Calculations on a single In adatom on Mo(100) with transition-state theory on RPBE with PBEsol's prefactor (remark: the same calculation in r2SCAN+rVV10 missed its lab check on barriers) yield a hop frequency per pathway in the easiest direction at 25 °C of 33 s⁻¹, a hop frequency per pathway in the easiest direction at 100 °C of 5500 s⁻¹, a hop frequency per pathway in the easiest direction at 250 °C of 1.9e+06 s⁻¹ and a hop frequency per pathway in the easiest direction at 400 °C of 4.7e+07 s⁻¹.

With transition-state theory on r2SCAN+rVV10, we obtain for a single Pd adatom on 1L-WSe2 (remark: this method missed its lab check on barriers) a hop frequency per pathway in the easiest direction at 25 °C of 7.3e+06 s⁻¹, a hop frequency per pathway in the easiest direction at 100 °C of 1.1e+08 s⁻¹, a hop frequency per pathway in the easiest direction at 250 °C of 2.3e+09 s⁻¹ and a hop frequency per pathway in the easiest direction at 400 °C of 1.3e+10 s⁻¹.

With transition-state theory on RPBE with r2SCAN+rVV10's prefactor, we obtain for isolated Co(ads) on biaxially strained Pt(111) (ε = −3%, compressive) (remark: not checked against measurements; only a scale, as the barrier is under 3 kT) a hop frequency per pathway in the easiest direction at 400 °C of 1.5e+11 s⁻¹.

With transition-state theory on r2SCAN+rVV10 with PBEsol's prefactor, we obtain for a single Al adatom on the W(211) surface (remark: this method missed its lab check on barriers; the program warned about an electronic state; the slab's magnetism may be an artefact) a hop frequency per pathway in the easiest direction at 25 °C of 24000 s⁻¹, a hop frequency per pathway in the easiest direction at 100 °C of 1.1e+06 s⁻¹, a hop frequency per pathway in the easiest direction at 250 °C of 8.6e+07 s⁻¹ and a hop frequency per pathway in the easiest direction at 400 °C of 9.7e+08 s⁻¹.

With transition-state theory on r2SCAN+rVV10, we obtain for a single Pt adatom on Cu(100) under 3% of biaxial tension (remark: not checked against measurements) a hop frequency per pathway in the easiest direction at 25 °C of 3.9e-07 s⁻¹, a hop frequency per pathway in the easiest direction at 100 °C of 0.0024 s⁻¹, a hop frequency per pathway in the easiest direction at 250 °C of 48 s⁻¹ and a hop frequency per pathway in the easiest direction at 400 °C of 12000 s⁻¹.

Calculations on a single W adatom on Au(111) under 1.5% of biaxial tension with transition-state theory on r2SCAN+rVV10 (remark: not checked against measurements; the adatom is metastable, as it's lower once it enters or rearranges the surface; only a scale, as the barrier is under 3 kT) yield a hop frequency per pathway in the easiest direction at 100 °C of 1.4e+11 s⁻¹, a hop frequency per pathway in the easiest direction at 250 °C of 3.1e+11 s⁻¹ and a hop frequency per pathway in the easiest direction at 400 °C of 4.8e+11 s⁻¹.

Calculations on a single Mn adatom on the Ni(100) surface with transition-state theory on RPBE (remark: the same calculation in r2SCAN+rVV10 missed its lab check on barriers) yield a hop frequency per pathway in the easiest direction at 25 °C of 46000 s⁻¹, a hop frequency per pathway in the easiest direction at 100 °C of 1.7e+06 s⁻¹, a hop frequency per pathway in the easiest direction at 250 °C of 1.1e+08 s⁻¹ and a hop frequency per pathway in the easiest direction at 400 °C of 1.1e+09 s⁻¹.

With transition-state theory on RPBE with r2SCAN+rVV10's prefactor, we obtain for a single Co adatom on two layers of pseudomorphic Mo on Ru(0001) (remark: not checked against measurements; functionals disagree on its spin; the added element's arrangement is assumed) a hop frequency per pathway in the easiest direction at 25 °C of 3.5e+08 s⁻¹, a hop frequency per pathway in the easiest direction at 100 °C of 2e+09 s⁻¹, a hop frequency per pathway in the easiest direction at 250 °C of 1.4e+10 s⁻¹ and a hop frequency per pathway in the easiest direction at 400 °C of 4.3e+10 s⁻¹.